Q: What does DFT-HSE06 give for Ru on Ti's site in rutile TiO2 in P42/mnm (charge -1, spin 1/2, about D2h symmetry, nucleus: Ti with 6 O at 1.94 to 2.01 Å, 3.57 Å from the atom with the most spin, mean of 4 alike) (remark: not checked against measurements)?
A: The quadrupole coupling eQVzz/h of ⁴⁷Ti is -20.0 MHz and the field-gradient asymmetry η is 0.54.

Task: estimate the PBEsol on HSE06 geometries result for a Ti_La center in hexagonal La2O3 in No. 164 (charge +2, spin 1/2, about Cs symmetry, nucleus: Ti with 4 O at 1.82 to 1.84 Å, part of the defect, 3.32 Å from the atom with the most spin) (remark: not checked against measurements).
Answer: quadrupole coupling eQVzz/h of ⁴⁷Ti 52.9 MHz

Task: estimate the DFT-HSE06 result for the Zr_Hf-Ti_Hf complex in ferroelectric orthorhombic HfO2 (charge -1, spin 1/2, about C1 symmetry, nucleus: Ti with 7 O at 2.03 to 2.39 Å, part of the defect and with the most spin) (remark: not checked against measurements; the electron may be partly the host's own).
Answer: quadrupole coupling eQVzz/h of ⁴⁷Ti 59.0 MHz and field-gradient asymmetry η 0.76

Q: What does r2SCAN on HSE06 geometries give for Be on Al's site next to Ti on Al's site in wurtzite AlN in P63mc (charge +1, spin 1/2, about Cs symmetry, nucleus: Ti with 4 N at 1.91 Å, part of the defect, 5.0 Å from the atom with the most spin) (remark: not checked against measurements)?
A: The quadrupole coupling eQVzz/h of ⁴⁷Ti is 12.5 MHz.